## P63/mmc ScTe(10-11) on Fm-3m MgO(100)
r²SCAN+rVV10 results
shortest nearest-neighbor distance across the interface: 2.11 Å
potential step due to the interface dipole: 2.09 eV